Simulation summary

crystal	symmetry	case	theory	remark	result	experiment
Lu2O3	P-3m1	at 8 GPa	HSE06+BSE	-	real part of the complex refractive index at 589 nm with excitonic effects 2.200	Lu2O3 (Ia-3) at ambient pressure: refractive index 1.93 (ceramic, at 532 nm)
PdNi2AgIn2	Cmmm	-	PBEsol	without LO-TO splitting	highest Γ-point phonon frequency 243 cm⁻¹	-
In2SSe2	Cm	-	PBEsol	-	arithmetic mean of the Voigt and Reuss shear moduli 12.41 GPa; VRH Young's modulus 31.77 GPa; Poisson's ratio (Hill) 0.280; longitudinal wave velocity of the polycrystalline aggregate 2.835 km/s; transverse sound velocity v_t of the polycrystalline aggregate 1.568 km/s; θ_D from elastic constants 172.1 K	-
Zr2SnGeO8	Cmmm	-	LDA	doubtful: it includes the strain energy of another functional's geometry	formation energy from the elements -2.82 eV/atom	-
LaPdSi	P63/mmc	-	r2SCAN	-	formation energy from the elements -0.98 eV/atom	-
InAlSe2	I4/mcm	-	HSE06	-	θ_D from elastic constants 243.3 K	-
Zn4SSeTe2	P3m1	-	r2SCAN	-	formation energy from the elements -0.68 eV/atom	-
CdN6	C2	-	PBEsol	-	static ε_r 8.1	-
TiAg	Pmma	-	PET-OMat-S (machine-learned potential)	without LO-TO splitting	highest Γ-point phonon frequency 201 cm⁻¹	-
Ir2SnPb3	Pn-3m	-	PBEsol	-	formation energy from the elements 0.07 eV/atom	-
Sn2GeSe3	P3m1	-	MACE-MPA-0 (machine-learned potential)	doubtful	volume per atom 25.9 Å3/atom	-
K2TiH6	P-62m	on the lattice of K2HfH6	PBEsol+DMFT	-	highest long-lived on-site d-electron moment in the paramagnetic (PM) phase 0.000 μ_B; largest instantaneous d-electron local moment 1.560 μ_B	-
VW2C2	Immm	-	r2SCAN	-	theoretical density 13.20 g cm⁻³; mean nearest-neighbour distance 2.079 Å; a-axis lattice constant 2.950 Å; unit-cell parameter b 4.281 Å; unit-cell edge length c 8.816 Å; mean V-site bond distance (CN = 4) 2.058 Å	-
CsMg4P2As	P4/mmm	-	optB88-vdW	-	formation energy from the elements -0.80 eV/atom	-
Y2CuAu	Fm-3m	on the lattice of Y2CuGa	HISS	-	lowest zone-centre optic mode frequency (negative when imaginary) 53.94 cm⁻¹	-
Mg3ZnS2SeTe	Pm	-	r2SCAN	-	theoretical density 3.380 g cm⁻³; mean nearest-neighbour distance 2.455 Å; a-axis lattice constant 6.694 Å; unit-cell parameter b 4.178 Å; unit-cell edge length c 7.183 Å; angle between the a and c axes of the conventional cell 90.52 °	-
Sn2Si2CGe3	Amm2	at 2 GPa	HSE06	-	lowest zone-centre optic mode frequency (negative when imaginary) 46.38 cm⁻¹	-
RbIrS2	P-3m1	on the lattice of KIrS2	PBEsol	without LO-TO splitting	highest Γ-point phonon frequency 358 cm⁻¹	-
GaNH2	R3m	-	r²SCAN+D4	-	calculated minimum direct band gap 3.961 eV	-
N3Cl	Cmc21	-	r²SCAN+D3(BJ)	doubtful	a-axis lattice constant 5.565 Å; unit-cell edge length c 4.201 Å	-
Be2Hg2STe3	Pmm2	-	PET-OMAD-S+D3(BJ) (machine-learned potential)	-	lowest zone-centre optic mode frequency (negative when imaginary) -29.48 cm⁻¹	-
CaAlSbO	P63mc	-	PBEsol	-	lowest zone-centre optic mode frequency (negative when imaginary) 55.95 cm⁻¹	-
ScGa3Al2	P-3m1	-	PBEsol	doubtful	isotropically averaged Drude plasma energy 4.176 eV; ω_p (basal plane) 4.584 eV; product of resistivity and electron mean free path, averaged over directions 23.78 10⁻¹⁶ Ω m²; ρ_0 × λ (∥ c) 31.95 10⁻¹⁶ Ω m²	-
B7P2As3Sb2	R3m	-	PET-OMAD-S+D3(BJ) (machine-learned potential)	without LO-TO splitting	highest Γ-point phonon frequency 766 cm⁻¹	-